Simulation summary

Mg5Ag4Ga2 [Pbam] | r2SCAN | density: 5.73 g/cm3 | energy relative to competing phases: 56 meV per atom | cohesive energy: 2.48 eV atom⁻¹ | density of states at the Fermi energy: 0.28 per eV per atom
Li2HfO3 [C2/m] | r2SCAN | density: 6.57 g/cm3 | energy relative to competing phases: 33 meV per atom | cohesive energy: 5.98 eV atom⁻¹ [experiment: Li2HfO3 (Cc): density 6.54 g/cm³ (directly measured, not X-ray density)]